Simulation summary

Formula  Space group  System  Method  Volume per atom [Å3/atom]
Mn0.75Ni0.25O  Fm-3m, no. 225  disordered solid solution  r²SCAN+U  10.5